First-principles data

According to vdW-DF3-opt1, CaSn3PbS5 in Imm2 (remark: doubtful: it includes the strain energy of another functional's geometry) has a heat of formation of -0.94 eV per atom.